- Sb₃In₂GaSe₆Te₃, 2D form: r2SCAN+rVV10 (remark: doubtful: it includes the strain energy of another functional's geometry) ΔE_mix vs. isostructural 2D SbGaSe₂Te and 2D SbInSe₂Te -2.018 meV per atom